Simulation summary

| Crystal | Case | Method | Remark | Result |
|---|---|---|---|---|
| interstitial fluorine at the coincidence boundary between the (110) face of tetragonal WSi2 and the Ti-terminated TiN(111) surface | area per solute 0.71 nm², supercell with 4:9 surface cells, rotation angle 0.2°, in-plane strains in TiN of 1.2% and 0.4% | GGA-PBEsol | not checked against measurements; an idealized interface, with no sites tried inside the TiN | most negative segregation energy from an interstitial site in bulk WSi2 (negative if segregation is favoured) -4.30 eV |
| F incorporated interstitially at the interface of a commensurate heterostructure of tetragonal WSi2(110) and Ta-terminated WC-type TaN(0001) | ground-state interstitial site, one solute per 0.71 nm² of interface, 4:9 surface-cell match, rotation angle 0.2°, TaN under 3.1% and 2.3% in-plane strain | r²SCAN | not checked against measurements; an idealized interface, with no sites tried inside the TaN | E_segr vs interstitial solute in bulk WSi2 (<0 = bound) -4.55 eV |
| interstitial B at the (114)[1-10] symmetric tilt grain boundary in C11b WSi2 | A = 0.82 nm² per solute | GGA-PBEsol | not checked against measurements | most negative segregation energy from an interstitial site in bulk WSi2 (negative if segregation is favoured) -2.17 eV |
| C (interstitial) at the WSi2(110)∥SiC(111) coincidence interface (tetragonal WSi2, Si-terminated 3C-SiC) | area per solute 0.71 nm², supercell with 4:9 surface cells, rotation angle 0.2°, in-plane strains in SiC of -1.7% and -2.5% | RPBE | not checked against measurements; an idealized interface, with no sites tried inside the SiC | most negative segregation energy from an interstitial site in bulk WSi2 (negative if segregation is favoured) -4.04 eV |